First-principles data

| formula | case | functional | remark | S vib. freq. (fixed host, lower of 2 modes ⊥ to path) [1/cm] | upper transverse-mode frequency of sulfur in the rigid-lattice approximation [1/cm] |
|---|---|---|---|---|---|
| transition state for diffusion of S into the ferromagnetic Ni(100) surface | 1.8 S·nm⁻², surface ⇄ 2.15–4.3 Å subsurface, most stable sites | rev-vdW-DF2 | rough, as the saddle is mainly a motion of other atoms; the saddle leads to a state with a displaced host atom | 277 | 403 |